With RPBE//rev-vdW-DF2, we obtain for atomic H adsorbed on Si-terminated C54-TiSi2(111) precovered with 6.6 I per nm² (1.36 nm² cell) (remark: the same calculation in rev-vdW-DF2 missed its lab check on clean surfaces; the surface itself rearranges) a formation energy (against H2(g)) of 0.20 eV and a change in adsorption energy from the clean surface (positive if weaker) of 0.33 eV.
With rev-vdW-DF2, we obtain for CH3CH2O adsorbed on the MeCp-precovered Ir(111) surface (1.9 MeCp/nm²) (1.61 nm² cell) (remark: this method missed its lab check on clean surfaces) a formation energy (against CH4(g), H2O(g) and H2(g)) of 1.59 eV.
With optB88-vdW//rev-vdW-DF2, we obtain for Ni(CH3N(CH3)CH2C(CH3)O) adspecies on the Al-terminated (100) surface of NiAl (remark: the same calculation in rev-vdW-DF2 missed its lab check) a formation energy (against Ni(s), CH4(g), H2O(g), NH3(g) and H2(g)) of 1.96 eV.
Calculations on Ru(PhEt) adsorbed on Ru(10-15) precovered with 13.3 O per nm² (1.35 nm² cell, PhEt: ethylbenzene) with RPBE//rev-vdW-DF2 (remark: the same calculation in rev-vdW-DF2 missed its lab check on clean surfaces; the search may have missed a lower arrangement of the layer) yield a formation energy (against Ru(s), CH4(g) and H2(g)) of 9.19 eV.